{"formula": "ZnIr2Sn2", "sg": "P-3m1, No. 164", "case": "neutral interstitial carbon (C_{i}), supercell size: 30 atoms, reference: pure elements", "xc": "r2SCAN-L", "remark": "doubtful: it includes the strain energy of another functional's geometry", "ΔEf [eV]": 2.86}
{"formula": "Ru3RhAl4(100) surface", "sg": "I4/mmm, No. 139", "case": "thickness t = 10.5 Å", "xc": "HISS", "remark": "doubtful", "D(E) averaged from about 0.2 eV below to about 0.2 eV above EF [states/eV per atom]": 0.370}